Calculated properties

With PBEsol ΔSCF on r²SCAN+rVV10 geometries, we obtain for a surface Ru atom (bonded to 9 Ru, and to F of the adsorbate; 1.2 Å below the adsorbate-free surface's top heavy atom; one of 2 alike) beside reacted F2 (split into 2 × F (on Ru)) on (2×2)-O_hcp/Ru(0001) at θ_O = 0.25 (surface concentration Γ = 0.99 nm⁻²) (remark: its lab check passed, but had no case like this; other products may be lower) a Ru 3d5/2 core-level binding energy relative to EF (calibrated against one experimental peak) of 280.08 eV and a Ru 3d5/2 binding energy shift relative to the substrate peak of 0.09 eV.
Calculations on a surface Ru atom (bonded to 6 Al and 4 Ru, and to N of the adsorbate; 0.1 Å above the adsorbate-free surface's top heavy atom; one of 2 alike) beside adsorbed atomic N on bare, unpassivated (110) RuAl (surface concentration Γ = 1.00 nm⁻²) with r²SCAN ΔSCF on r²SCAN+rVV10 geometries (remark: its lab check passed, but had no case like this; its calibration, in a metal, may not carry over) yield a Ru 3d5/2 core-level binding energy relative to EF (calibrated against one experimental peak) of 279.39 eV.